Simulation summary

Q: What does LAK on r2SCAN geometries give for an In atom (neighbours O at 2.10, 2.14, 2.19, 2.21 and 2.25 Å; nearest metal In at 3.23 Å; 4.96 Å from the defect) at an O vacancy (charge +1; the missing O was bonded to 1 In, 1 Ga and 2 Zn; nearest metals Ga at 1.9 Å, Zn at 2.2 Å, Zn at 2.3 Å, In at 2.5 Å and Zn at 3.3 Å) in glassy InGaZnO$_4$ (remark: not checked against measurements; a learned potential made the glass; it may ionize in a larger cell; the isotropic part lacks core polarization; this form is never the stable one in HSE06)?
A: The isotropic part of the ¹¹⁵In hyperfine tensor is 209 MHz, the weakest principal hyperfine coupling to the indium-115 nucleus is 206 MHz, the principal hyperfine parameter A$_{ii}$ of ¹¹⁵In (second largest in magnitude) is 206 MHz and the largest-magnitude principal value of the ¹¹⁵In hyperfine tensor is 215 MHz.